Simulation summary

monoclinic Cr3Te4, (110) slab, d_slab = 3.7 Å | PBE | magnetization M: 1.4 Bohr magnetons per atom
Fe2As in P4/nmm, (001) surface, 11.6 Å film | r²SCAN | magnetization M: 1.7 Bohr magnetons per atom
tetragonal Fe2 Ni3 Pt1 in P4/mmm | WC | magnetization M: 1.3 Bohr magnetons per atom
spinel Fe2GaO4 | PBEsol | magnetization M: 1.3 Bohr magnetons per atom [observed: saturation moment per atom 0.667 μB (spinel, slowly cooled)]
tetragonal Co1 Cu1 Ni1 in I4mm, (110) slab, d_slab = 8.7 Å | PBEsol | magnetization M: 0.8 Bohr magnetons per atom
trigonal Co1 Ni1 Pd1 in P3m1 | PBE | magnetization M: 0.9 Bohr magnetons per atom
orthorhombic Al6 Co2 Ni1 Pt1 Rh2 in Imm2 | r²SCAN | magnetization M: 0.2 Bohr magnetons per atom
CdCl2-type manganese(II) chloride | rev-vdW-DF2 (remark: not the ground state) | magnetization M: 1.7 Bohr magnetons per atom